First-principles data

[r2SCAN meta-GGA] niobium in Im-3m, Cr_i migration (remark: not checked against measurements): dissolution energy of Cr at the rate-limiting saddle point (reference: bulk chromium) = 3.31 eV